First-principles data

MgHgS2 [R-3m] / DFT (r2SCAN) / VB1–VB2 splitting 0.00 eV
KAgCdSe2 [Cmme] / r2SCAN+rVV10 / VB1–VB2 splitting 0.45 eV
C21H15ClO2S [P-1] / r2SCAN+rVV10 / VB1–VB2 splitting 0.13 eV
Na4TcN3 [Cc] / DFT (r2SCAN) / VB1–VB2 splitting 0.46 eV
Fr2NaYF6 [Fm-3m] / DFT (r2SCAN) / VB1–VB2 splitting 0.00 eV
schuetteite (Hg3O2(SO4)) [P3_121] / r2SCAN+rVV10 / VB1–VB2 splitting 0.06 eV
Pb7Bi4Se13 [C2/m] / r2SCAN+rVV10 / VB1–VB2 splitting 0.14 eV
SrSn3O4 [P-62c] / DFT (r2SCAN) / VB1–VB2 splitting 0.00 eV
Sr2ZnSbAs [Cmc21] / r2SCAN+rVV10 / VB1–VB2 splitting 0.38 eV
K2Sn2S5 [C2/c] / r2SCAN+rVV10 / VB1–VB2 splitting 0.13 eV
TbAc2InO6 [P21/c] / DFT (r2SCAN) / VB1–VB2 splitting 0.00 eV
Rb3GaBi2 [Ibam] / r2SCAN+rVV10 / VB1–VB2 splitting 0.01 eV